First-principles data

monoclinic ScInGaBN4 (space group No. 10) by DFT-PBEsol => density ρ 4.822 g/cm3, mean nearest-neighbour distance 1.693 angstrom, lattice constant a 5.375 angstrom, unit-cell edge length b 3.407 angstrom, cell length c 5.682 angstrom, β (conventional cell) 101.3 deg